compound & space group & system & method & remark & result \\
\hline
Rh$_3$Ni$_2$ & C2/m & - & DFT (PBEsol) & - & electronic density of states near the Fermi level (within about 0.2 eV) 1.594 states/eV per atom; arithmetic mean of the Voigt and Reuss shear moduli 129.3 GPa; polycrystalline Young's modulus (Hill) 334.6 GPa; Poisson's ratio (Voigt–Reuss–Hill average) 0.294; v$_L$ (polycrystal) 6.210 km s⁻¹; isotropic aggregate V$_S$ 3.357 km s⁻¹ \\
Nb$_5$Mo$_3$ & Cmmm & on the lattice of V5Mo3 & HSE06 hybrid DFT & - & electronic density of states near the Fermi level (within about 0.2 eV) 0.500 states/eV per atom \\
LaNi$_2$Ga & R$\bar{3}$m & on the lattice of LaNi2Si & HSE06 hybrid DFT & doubtful: the average over energy may be far from the value at the Fermi level itself, and can even change the other way & electronic density of states near the Fermi level (within about 0.2 eV) 0.609 states/eV per atom \\
SrMgCuZn & R3m & - & DFT (PBEsol) & - & electronic density of states near the Fermi level (within about 0.2 eV) 0.507 states/eV per atom; mean Fermi speed 6.323 10⁵ m/s; arithmetic mean of the Voigt and Reuss shear moduli 17.24 GPa; polycrystalline Young's modulus (Hill) 45.06 GPa; elastic constant C$_{11}$ 84.19 GPa; elastic constant C$_{12}$ 41.45 GPa \\
CaZr2Ni2 & I4/mmm & on the lattice of CaZr2Ir2 & DFT (PBEsol) & - & electronic density of states near the Fermi level (within about 0.2 eV) 0.819 states/eV per atom \\
Hf$_3$NbCN$_3$ & P4/mmm & - & HSE06 hybrid DFT & - & electronic density of states near the Fermi level (within about 0.2 eV) 0.267 states/eV per atom \\
TaMoIr$_2$ & Pmmm & - & HSE06 hybrid DFT & - & electronic density of states near the Fermi level (within about 0.2 eV) 0.603 states/eV per atom; mean Fermi speed 5.920 10⁵ m/s \\
FeRhCoSi & F-43m & -2% uniaxial strain along [001] & r2SCAN meta-GGA & - & electronic density of states near the Fermi level (within about 0.2 eV) 0.630 states/eV per atom; mean Fermi speed 3.647 10⁵ m/s; spin polarization near the Fermi level -50.82 %; maximum local spin moment 3.254 μ_B; strain energy per atom 2.055 meV per atom; σ$_{uniaxial}$ (tensile > 0) -2.978 GPa \\
TiVGe & I4/mmm & -0.5% uniaxial strain along [100] & r2SCAN+SOC & - & electronic density of states near the Fermi level (within about 0.2 eV) 0.519 states/eV per atom \\
vanadium aluminum carbide MAX phase & P6$_3$/mmc & -1.5% biaxial strain in the (10-10) plane, other dimensions held & vdW-DF-cx & - & electronic density of states near the Fermi level (within about 0.2 eV) 0.539 states/eV per atom; strain energy per atom 7.941 meV per atom; mean biaxial stress (tension positive) -7.208 GPa \\
Hf$_2$ZrNbN$_4$ & P3m1 & - & r2SCAN+rVV10 & - & electronic density of states near the Fermi level (within about 0.2 eV) 0.341 states/eV per atom \\
MgNbCu$_4$ & F$\bar{4}$3m & - & r2SCAN-L & - & electronic density of states near the Fermi level (within about 0.2 eV) 0.822 states/eV per atom \\
Ta2MoVC4 & Pmm2 & - & r2SCAN meta-GGA & - & electronic density of states near the Fermi level (within about 0.2 eV) 0.722 states/eV per atom \\
WVS3Se & P3m1 & - & SCAN+rVV10 & - & electronic density of states near the Fermi level (within about 0.2 eV) 0.207 states/eV per atom; spin polarization near the Fermi level -68.06 %; maximum local spin moment 0.975 μ_B \\
CaLa2Ga3 & P4/mmm & - & HSE06 hybrid DFT & - & electronic density of states near the Fermi level (within about 0.2 eV) 0.574 states/eV per atom; arithmetic mean of the Voigt and Reuss shear moduli 29.49 GPa; polycrystalline Young's modulus (Hill) 73.41 GPa; elastic constant C$_{11}$ 70.70 GPa; elastic constant C$_{12}$ 32.74 GPa; elastic constant C$_{13}$ 37.77 GPa \\
In$_2$Al$_2$NAs$_3$ & Amm2 & - & EV93 & - & electronic density of states near the Fermi level (within about 0.2 eV) 0.102 states/eV per atom \\
TiNbAlN & P$\bar{6}$m2 & - & MS2 & - & electronic density of states near the Fermi level (within about 0.2 eV) 0.440 states/eV per atom \\
MoRu3RhAl3 & Amm2 & - & BLYP & - & electronic density of states near the Fermi level (within about 0.2 eV) 0.325 states/eV per atom \\
Ir$_2$RhAl$_3$ & Cmmm & - & OFR2 & - & electronic density of states near the Fermi level (within about 0.2 eV) 0.326 states/eV per atom \\
Si$_3$C & P$\bar{3}$m1 & +3% uniaxial strain along [11-20], other dimensions held & GFN1-xTB (tight binding) & - & electronic density of states near the Fermi level (within about 0.2 eV) 0.126 states/eV per atom; strain energy per atom 7.836 meV per atom; σ$_{uniaxial}$ (tensile > 0) 5.085 GPa \\
ZrNbV$_4$ & F$\bar{4}$3m & - & r2SCAN+SOC & - & electronic density of states near the Fermi level (within about 0.2 eV) 1.810 states/eV per atom \\
Cu$_3$In & Pm$\bar{3}$m & on the lattice of Cu3Al & DFT (PBEsol) & - & electronic density of states near the Fermi level (within about 0.2 eV) 0.260 states/eV per atom; mean Fermi speed 12.10 10⁵ m/s; free-carrier plasma energy averaged over all directions 9.343 eV; orientation-averaged ρλ product 7.002 10⁻¹⁶ Ω m² \\
PtAgZn$_6$ & P$\bar{6}$m2 & - & DFT (PBEsol) & - & electronic density of states near the Fermi level (within about 0.2 eV) 0.292 states/eV per atom \\
Cu$_7$Si & Fm$\bar{3}$m & -1% uniaxial strain along [110] & HSE06 hybrid DFT & - & electronic density of states near the Fermi level (within about 0.2 eV) 0.225 states/eV per atom; strain energy per atom 0.639 meV per atom; σ$_{uniaxial}$ (tensile > 0) -1.666 GPa \\